DFT results

formula  symmetry  case  method  remark  result
neutral B atom interacting with a neutral Ta atom in vacuum  -  unrestricted formalism, lowest electronic state obtained  scalar-relativistic ωB97M-V  unlike r2SCAN's  number of excess majority-spin electrons at a distance of 0.25 Å 2; number of excess majority-spin electrons at a distance of 0.3 Å 2; number of excess majority-spin electrons at a distance of 0.35 Å 2; number of excess majority-spin electrons at a distance of 0.7 Å 2; number of excess majority-spin electrons at a distance of 0.8 Å 2; number of excess majority-spin electrons at a distance of 1.3 Å 0.00
hydroxylated (-111) surface of monoclinic HfO<sub>2</sub>, bearing 2.3 terminal and 2.3 bridging OH groups per square nanometre  -  reaction O-Hf(C5H5)(NMe2)2* + O3 → O-Hf(C5H5)(NMe2)(NMeCH2-OOOH)* (oxidant's insertion; following O-H* + HfCp(NMe2)3 → O-Hf(C5H5)(NMe2)2* + HNMe2; the grafted Hf is bonded to two O of the surface), lateral cell area of 1.31 nm²  transition-state theory on RPBE//r2SCAN+rVV10  not checked against measurements; a barrierless path may exist; a higher saddle may lie on the way; one determinant describes ozone poorly  lg(r/s⁻¹) per free surface site, gas → TS, 1 Torr, 200 °C -0.1; lg(r/s⁻¹) per free surface site, gas → TS, 1 Torr, 300 °C 0.4; lg(r/s⁻¹) per free surface site, gas → TS, 1 Torr, 400 °C 0.8
oxygen vacancy in amorphous Ga–Zn–O (Ga:Zn = 1:1)  -  162-atom supercell, sample 5  DD-PBE0  a learned potential made the glass; not checked against measurements; corrected for the glass's own relaxation  E<sub>C</sub> − ε(+2/0) with each charge state at its lowest-energy site 0.69 eV
fcc Ir(111) / 1 atomic plane of bcc Mo(110) / fcc Ir(111) junction  -  bottom layer first, near-coincidence cell with 15, 14 and 15 surface unit cells, strain no more than 1.4%, twist angles between neighbouring crystals' close-packed directions θ<sub>1</sub> = 11°, θ<sub>2</sub> = 11°, leads mutually twinned  PBEsol  the same calculation in r2SCAN missed its lab check; an idealized interface; a layer is distorted or partly rebuilt  adhesion energy of the Mo/upper Ir interface 6.76 J/m2
adsorbed AlCl3 on Rh(111)  -  -  rev-vdW-DF2  this method missed its lab check on binding energies; some starts fell apart, so it may be short-lived  Gibbs free energy change on adsorption (harmonic) at 200 °C and 10 Pa -0.89 eV; Gibbs free energy change on adsorption (harmonic) at 300 °C and 10 Pa -0.64 eV; Gibbs free energy change on adsorption (harmonic) at 400 °C and 10 Pa -0.40 eV
gaseous MgCl(NMe2)  -  name: chloro(dimethylamido)magnesium  binary-encounter-Bethe (BEB) theory on Hartree-Fock orbitals with an ωB97M-V threshold  not checked against measurements  electron-impact total ionization cross section (TICS) at 50 eV 13.3 Å²; electron-impact total ionization cross section (TICS) at 70 eV 13.9 Å²; electron-impact total ionization cross section (TICS) at 100 eV 13.3 Å²; electron-impact total ionization cross section (TICS) at 200 eV 10.3 Å²; electron-impact total ionization cross section (TICS) at 500 eV 5.92 Å²; electron-impact total ionization cross section (TICS) at 1000 eV 3.56 Å²
sinoite (disilicon dinitride oxide)  -  pair made of an oxygen vacancy and antisite nitrogen on the oxygen sublattice, charge state -1, Cs symmetry  PBEsol at r2SCAN's lattice  the structure may be metastable in r2SCAN  interatomic distance d_N–Si from the defect N, averaged over 2 adjacent Si atoms 1.633 Å
bare Ru(0001)  -  reaction SiH3(NiPr2) → SiH3* + NiPr2* (SiH3(NiPr2) = (diisopropylamino)silane) at a full inhibitor layer of butanethiol (bound by BuSH → C4H9S* + ½ H2; 5.7 per nm²), less one molecule per cell,, 1.57 nm² cell  rev-vdW-DF2//r2SCAN+rVV10  not checked against measurements; from a constrained structure, not a true saddle; the inhibitors move aside, over an unknown barrier  apparent activation energy relative to the separated reactants 2.28 eV; activation energy from the adsorbed state 2.80 eV; ΔE‡ shift of the TS level by the inhibitor (inhibited − uninhibited, best site on each) 4.67 eV
a Si dangling bond (backed by two O and one Si) near the interface of SiO2 on Si(110)  -  1.4 Å into the amorphous SiO2 from interface 1, total charge 0, reaction: Si-H + H2O → Si-OH + H2  RPBE  one path at one site in one model; not checked against measurements  E<sub>rel</sub> of the initial state (ref. charge-neutral passivated site alone and free H<sub>2</sub>O) 0.19 eV; ΔE<sub>TS</sub> relative to a lone neutral passivated DB and H<sub>2</sub>O gas 1.86 eV
gaseous Mo(NtBu)(OH)  -  name: (tert-butylimido)(hydroxo)molybdenum  ωB97M-V//ωB97X-D3(BJ)  -  molybdenum 5s content of the orbital vacated by vertical electron removal 49 %; molybdenum 4d content of the orbital vacated by vertical electron removal 39 %; nitrogen 2p content of the orbital vacated by vertical electron removal 5 %; fraction of the vertically ionized orbital outside the occupied free-atom shells 4 %; root-mean-square (RMS) radius of the orbital from which the electron is removed in vertical ionization 1.7 Å
gas-phase reaction SnCl4 + H2O → SnCl3(OH) + HCl  -  -  PBE0-D3(BJ)  -  size of the imaginary frequency along the reaction coordinate at the transition state 540 cm-1; O-H distance of the breaking bond at the TS 1.322 Å; Sn-Cl distance of the breaking bond at the TS 2.852 Å; Cl-H distance of the forming bond at the TS 1.452 Å; Sn-O distance of the forming bond at the TS 2.022 Å
heavily doped GaAs (F-43m) with 3.12% substitution of Ga by Be ([Be] = 6.9×10²⁰ cm⁻³)  -  periodic charge-neutral doping, pristine r2SCAN lattice constants, SOC not included  HSE06 on r2SCAN geometries  not checked against measurements  E<sub>V</sub> − E<sub>F</sub> 0.229 eV; E<sub>C</sub> − E<sub>F</sub> 1.535 eV
O<sub>2</sub>/C54-TiSi<sub>2</sub>(111) (Si-terminated)  -  -  detailed balance with unit sticking on rev-vdW-DF2  this method missed its lab check on binding energies; some starts fell apart, so it may be short-lived  log10(k<sub>d</sub>/s⁻¹) for desorption at 200 °C -9.6; log10(k<sub>d</sub>/s⁻¹) for desorption at 300 °C -5.1; log10(k<sub>d</sub>/s⁻¹) for desorption at 400 °C -2.0
SiF<sub>3</sub>CH<sub>3</sub>* on Si-terminated Mo<sub>3</sub>Si(110)  -  -  rev-vdW-DF2  -  change in zero-point energy upon adsorption 0.01 eV; Bader charge on the adsorbate (net) -0.07 e; change in work function due to adsorption of one adsorbate per 1.35 nm² -0.06 eV; highest harmonic vibrational frequency of the adsorbate 3035 cm-1
O vacancy with added S near the amorphous HfO<sub>2</sub>/amorphous In<sub>2</sub>O<sub>3</sub> interface  -  0.6 Å into the a-In<sub>2</sub>O<sub>3</sub> from interface 1  TASK  one site in one model; a metastable level in HSE06; the glass itself may hold the carrier; the passivant doesn't stay bonded at the defect; includes a wider rearrangement of the stack; the same calculation in HSE06 missed its lab check  (+4/+3) charge transition level above the VBM of amorphous In<sub>2</sub>O<sub>3</sub> 1.97 eV
H/Si(001)-(2×1), H-covered everywhere but the reaction site  -  reaction Si3H8(g) → Si2H5* + SiH3* (dissociative adsorption; Si2H5 goes to the Ge atom and SiH3 to the Si atom) at the two atoms of one dimer (bare Si and bare Ge), lateral cell area of 2.36 nm²  rev-vdW-DF2//r2SCAN+rVV10  r2SCAN+rVV10 missed its lab check on barriers  activation barrier relative to the adsorbed state 0.37 eV; TS energy vs. separated reactants -0.21 eV; activation energy for the back reaction 2.08 eV; maximum uphill energy along the reaction pathway, from any state to any later one 0.37 eV
bare Pt(111)  -  reaction Ru(tmm)(CO)3 → C7H5O3Ru* + H* (by C-H scission; Ru(tmm)(CO)3 = tricarbonyl(trimethylenemethane)ruthenium) at a full inhibitor layer of aniline (bound by aniline → aniline*; 1.8 per nm²), 1.67 nm² cell  optB88-vdW//r2SCAN+rVV10  not checked against measurements; the inhibitors move aside, over an unknown barrier; the top may be a constrained point on the way into the layer  apparent activation energy relative to the separated reactants -0.03 eV; ΔE‡ shift of the TS level by the inhibitor (inhibited − uninhibited, best site on each) 2.18 eV
neutral C atom interacting with a neutral Mn atom in vacuum  -  unrestricted formalism, lowest electronic state obtained  scalar-relativistic r2SCAN  -  mean-square total spin ⟨S²⟩ at a distance of 0.1 Å 0.75; mean-square total spin ⟨S²⟩ at a distance of 0.125 Å 0.75; mean-square total spin ⟨S²⟩ at a distance of 0.15 Å 0.75; mean-square total spin ⟨S²⟩ at a distance of 0.2 Å 0.75; mean-square total spin ⟨S²⟩ at a distance of 0.25 Å 0.75; mean-square total spin ⟨S²⟩ at a distance of 0.3 Å 0.75
4H-SiC  P63mc  As on Si's site next to a vacancy of C, 4H polytype, charge +1, on the C site with 4 Si at 1.88 to 1.90 Å and the Si site with 4 C at 1.89 to 1.90 Å, atom: Si with 3 C at 1.85 to 1.89 Å, 1.9 Å from the defect  r2SCAN  the vacancy's electrons may be shared out unevenly  net Bader charge on Si in the ground state 2.16 e; Si Bader charge variation ΔQ with respect to the perfect lattice -0.58 e
amorphous WO<sub>3</sub> slab with a surface OH density of 4.1 per nm², modeling the native oxide on tungsten  -  reaction O-H* + Ru(tmm)(CO)3 → O-Ru(CO)3(tmm·H)* (Ru(tmm)(CO)3 = tricarbonyl(trimethylenemethane)ruthenium), 1.46 nm² supercell, gas pressure 10 Pa  transition-state theory on r2SCAN+rVV10  this method missed its lab check on sticking probabilities; one patch of a glass that a learned potential made  Arrhenius activation energy for reaction from the adsorbed state (250 °C) 0.83 eV; log₁₀ of the Arrhenius prefactor for the surface reaction starting from the adsorbed state, in s⁻¹, at 250 °C 12.6; log10 of the rate constant from the adsorbed state in s⁻¹ at 250 °C 4.6; log k<sub>b</sub> (base 10, backward reaction, s⁻¹) at 250 °C 1.8; log10 of forward reaction events per site per second at 250 °C, disregarding the reverse reaction -2.6
zirconium disilicide  Cmcm  randomly placed Si vacancies, mean over directions with stationary atoms, defect-to-lattice-site ratio 11.8:100, or 18% of the silicon positions  r2SCAN + Kubo-Greenwood on PBEsol geometries  not checked against measurements  ρ<sub>0</sub> 217 μΩ-cm; residual electrical resistivity normalized by defect concentration 18 μΩ cm per % of sites
silicon-doped HfO<sub>2</sub> in the polar Pca2_1 phase, Si on 3.12% of cation sites  -  unstressed, a single quasi-random Hf<sub>31</sub>SiO<sub>64</sub> supercell, uniform P reversal in which polar and spacer layers trade places  PBEsol  not checked against measurements; another path to the same state is lower  activation barrier for ferroelectric switching 62.7 meV per formula unit
Heusler ScNi<sub>2</sub>In  -  -  PBEsol + Boltzmann transport with electron-phonon scattering  the same calculation in r2SCAN missed its lab check  phonon contribution to the electrical resistivity at 295 K 13.9 μΩ-cm; EMFP at 295 K (ρλ product / phonon-limited resistivity) 6.53 nm
adsorbate-free Si(100) with buckled Si-Si dimers in a p(2×2) arrangement  -  surface Si atom (bonded to 3 Si, and to C of the adsorbate; 0.4 Å below the adsorbate-free surface's top heavy atom) beside intact adsorbed CF3COOH, at a coverage of 0.85/nm²  r2SCAN ΔSCF on r2SCAN+rVV10 geometries  at best metastable, as a reacted form is lower  Si 2p3/2 BE (vs. E<sub>vac</sub> of the adsorbate-free surface, one-point calibration to experiment) 104.39 eV; Si 2p3/2 BE shift from the substrate signal 0.15 eV; initial-state contribution to the Si 2p3/2 core-level shift relative to the substrate peak 0.03 eV; final-state contribution to the Si 2p3/2 core-level shift relative to the substrate peak 0.12 eV